trigonal Ta2W2MoN5 (P3m1, no. 156), under uniaxial strain of +0.8% in the [0001] direction; PBEsol; cell parameter a: 2.875 angstrom; lattice parameter c: 14.38 angstrom; density: 14.44 g cm⁻³; average distance from each atom to its closest neighbor: 2.181 angstrom; minimum first-shell coordination distance d_min of N: 2.152 angstrom; distance from nitrogen to the furthest atom in its first coordination sphere: 2.229 angstrom
tetragonal LuFeNO (P4/mmm, no. 123); r2SCAN; cell parameter a: 3.311 angstrom; lattice parameter c: 4.314 angstrom; density: 9.158 g cm⁻³; average distance from each atom to its closest neighbor: 2.157 angstrom